Formula	Case	Theory	Remark	Result
O interstitial defect in a low-density amorphous InGaZnO4 network (5.24 g cm⁻³)	at a site where it rests at charge 0 as a peroxide ion, with O bonded to Ga at 1.87 Å, Zn at 2.11 Å, and O bonded to Ga at 1.91 Å, In at 2.54 Å	HSE06 (relaxed in HSE06)	a learned potential made the glass; not checked against measurements, and a related check on crystals missed; one site in one model; a lower form of another sort isn't counted	correlation energy U including structural relaxation -1.01 eV
dangling bond on a Si atom back-bonded to three O atoms near the interface between nitrided SiO2 and Si(001)	5.9 Å into the amorphous SiO2 from interface 1	HSE06 hybrid DFT	one site in one model; this method missed its lab check	U_eff (q = 0) 1.67 eV
H interstitial near the amorphous Al2O3/amorphous In3GaZn2O8 interface	3.2 Å into the amorphous Al2O3 from interface 1, bonded to 1 O at charge +1, bonded to 2 Al + 1 Zn at charge -1	TASK	one site in one model; its depth differs with its charge; the same calculation in HSE06 missed its lab check	U_eff (q = 0) -3.57 eV
V_O near the interfaces of SiO2 on polar-terminated GaN	2.5 Å into the amorphous SiO2 from interface 1, the Ga face, (0001), of GaN against SiO2, at a site bonded to 2 Si	r2SCAN meta-GGA	one site in one model; a lower state of another sort isn't counted; the defect moves or rebonds away from this site; a charge may be bound only by the small cell; the same calculation in HSE06 missed its lab check	U_eff (q = +1) -1.46 eV
interstitial C near the interface of SiO2 on the polar faces of 4H-SiC	6.8 Å into the 4H-SiC from interface 1, the Si face, (0001), of 4H-SiC against SiO2, bonded to 1 C + 2 Si at charge +2, bonded to 1 C + 3 Si at charge -2	HSE06 hybrid DFT	one site in one model; a lower state of another sort isn't counted; this method missed its lab check	U_eff (q = +1) 0.74 eV
near-interface H interstitial in the m-HfO2(001)/a-SiO2 stack	4.4 Å into the amorphous SiO2 from interface 2, bonded to 1 O at charge +1, bonded to 1 Si at charge -1	HSE06 hybrid DFT	one site in one model; its depth differs with its charge; this method missed its lab check	U_eff (q = 0) -2.06 eV
self-trapped-hole peroxide state (q = +2) in a-In-Ga-Zn-O with In:Ga:Zn = 2:3:1	on atoms within a few Å of an O site at the top of the valence band, originally bonded to Ga at 1.86 Å, Zn at 1.88 Å, In at 2.06 Å	HSE06 (relaxed in HSE06)	a learned potential made the glass; not checked against measurements, and a related check on crystals missed; one site in one model; includes a lasting rearrangement of the glass; a lower form of another sort isn't counted	correlation energy U including structural relaxation -0.41 eV
(O2)_i in a-GaZnO (Ga:Zn = 1:1)	at a site beside a void where it rests at charge 0 as a triplet O2 molecule, with O bonded to no metal, and O bonded to no metal	r2SCAN meta-GGA	a learned potential made the glass; not checked against measurements, and a related check on crystals missed; one site in one model	correlation energy U including structural relaxation 0.11 eV
N_O in amorphous In-Ga-Zn-O (In:Ga:Zn = 1:3:2)	at an O site originally bonded to Ga at 1.86 Å, Ga at 1.87 Å, Ga at 2.19 Å, In at 2.30 Å	HISS	a learned potential made the glass; not checked against measurements, and a related check on crystals missed; a single hole may be bound too weakly; one site in one model; includes a lasting rearrangement of the glass	correlation energy U including structural relaxation -0.43 eV
O at an interstitial site in amorphous In-Ga-Zn oxide (In:Ga:Zn = 1:1:4 at. ratio)	at a site where it rests at charge 0 as a peroxide ion, with O bonded to Zn at 2.09 Å, Zn at 2.48 Å, In at 2.58 Å, and O bonded to Zn at 2.07 Å, In at 2.20 Å, In at 2.23 Å	HSE06 (relaxed in HSE06)	a learned potential made the glass; not checked against measurements, and a related check on crystals missed; one site in one model	correlation energy U including structural relaxation -0.19 eV
substitutional N on the O site in amorphous In-Zn-O (In:Zn = 1:3)	at an O site originally bonded to Zn at 1.92 Å, Zn at 1.96 Å, Zn at 1.99 Å, Zn at 2.02 Å	r2SCAN meta-GGA	a learned potential made the glass; not checked against measurements, and a related check on crystals missed; a single hole may be bound too weakly; one site in one model; in a larger cell the conduction band may take its electrons	correlation energy U including structural relaxation 0.15 eV
N on O's site in amorphous In-Ga-Zn oxide (In:Ga:Zn = 5:1:6)	at an O site originally bonded to Zn at 2.02 Å, In at 2.14 Å, Zn at 2.24 Å, In at 2.36 Å	HSE06 hybrid DFT	a learned potential made the glass; not checked against measurements, and a related check on crystals missed; a single hole may be bound too weakly; one site in one model	correlation energy U including structural relaxation -0.54 eV